crystal & symmetry & system & functional & remark & result \\
\hline
h-BN & P63/mmc & +0.75% uniaxial strain along [1-100] & LDA & - & lowest zone-center optical phonon frequency (negative if imaginary) 30.16 cm⁻¹ \\
tetragonal AuLu$_2$O$_2$ & I4/mmm, no. 139 & - & HSE06 & doubtful: it includes the strain energy of another functional's geometry & formation enthalpy -2.7 eV per atom \\